Computed values

Cr2AlC in R3m / LDA (remark: doubtful: it includes the strain energy of another functional's geometry) / formation energy -0.18 eV/atom
infinite-layer GdNiO2 / PBEsol / formation energy -2.20 eV/atom
Ni2AuTe6 in P-31m / HSE06 / formation energy -0.17 eV/atom
Sc3Ga in Immm / LDA (remark: doubtful: it includes the strain energy of another functional's geometry) / formation energy -0.34 eV/atom
PtTe4Ti in P2/m / SOGGA (remark: doubtful: it includes the strain energy of another functional's geometry) / formation energy -0.43 eV/atom
FeO6Sc2Sr in R-3 / r²SCAN / formation energy -2.83 eV/atom
AsTaTe in Immm / r2SCAN+SOC (remark: doubtful: it includes the strain energy of another functional's geometry) / formation energy -0.38 eV/atom
Pd3Sb in Pm-3m / PBEsol / formation energy -0.39 eV/atom
In2BiS4 in Imma / HSE06 (remark: doubtful: it includes the strain energy of another functional's geometry) / formation energy -0.43 eV/atom
CSi6Sn3 in Imm2 / PBEsol / formation energy 0.35 eV/atom
Sb4Zr3 in I4/mmm / vdW-DF2 (remark: doubtful: it includes the strain energy of another functional's geometry) / formation energy -0.19 eV/atom
Au3Cd4 in I4/mmm / PET-OMat-S (machine-learned potential) / formation energy -0.13 eV/atom
AlCaIrZr in F-43m / RPA@r2SCAN / formation energy -0.45 eV/atom
GeIn4O3 in I4/mmm / r²SCAN / formation energy -0.73 eV/atom
CrCu5 in P4/mmm / MACE-MPA-0 (machine-learned potential) (remark: not the ground state) / formation energy 0.13 eV/atom
AgHg2GaSe2S2 in P1 / PBEsol / formation energy -0.34 eV/atom
MgNi5Sn in P4/mmm / r²SCAN / formation energy 0.04 eV/atom
Ba3Nb2O9Ti in P-3m1 / MS-B86bl (remark: doubtful: it includes the strain energy of another functional's geometry) / formation energy -2.86 eV/atom
PZr4 in Pm-3m / WC / formation energy -0.32 eV/atom
RhAgCu2 in Pmm2 / PET-OMAD-S (machine-learned potential) / formation energy 0.13 eV/atom
PbZnSSe in P63mc / HSE06 / formation energy -0.58 eV/atom
FeInMn2N in P4/mmm / SevenNet-l3i5 (machine-learned potential) / formation energy -0.18 eV/atom
S6Se4Sn4V in P3m1 / HSE06 (remark: doubtful: it includes the strain energy of another functional's geometry) / formation energy -0.45 eV/atom
AgAs8Cu3Pt4 in P-3m1 / MACE-MPA-0 (machine-learned potential) / formation energy -0.14 eV/atom